Computed values

F adsorbed on clean Ag(111), coverage 13.9 nm⁻², surface unit cell of 0.86 nm² by r2SCAN+rVV10 (remark: a rebuilt layer, which a real surface needn't reach) => average Bader charge, before surface modification, on surface Ag atoms that receive 1 added F 0.01 e, post-modification mean Bader charge of surface Ag bound to 1 added F 0.22 e, mean Ag–Ag back-bond length before modification, for back bonds that stay intact, surface Ag bonded to 1 of the added F 2.880 Å, average length of the unbroken Ag–Ag back bonds after surface modification, for surface Ag atoms with 1 added F attached 2.913 Å